[HSE] gallium arsenide, Cl-for-As substitution (Cl(As)), charge +1, spin 1/2, about C3v symmetry, nucleus: As with 4 Ga at 2.45 Å, 6.16 Å from the atom with the most spin, mean of 3 alike (remark: this charge is never the stable one; the isotropic part lacks core polarization; in a test radical the isotropic part was over 25% off the all-electron value): principal HFCC A(⁷⁵As), smallest in magnitude = 75.2 MHz, ⁷⁵As principal hyperfine coupling constant of intermediate magnitude = 76.9 MHz, arsenic-75 hyperfine tensor eigenvalue with the largest absolute value = 94.5 MHz